Calculated properties

HSE run on tungstia (P6cc), element: H finished: average binding energy per H atom in the voids = 0.44 eV, volume expansion upon H insertion = -0.1 %, calculated Eg (H-filled) = 0.00 eV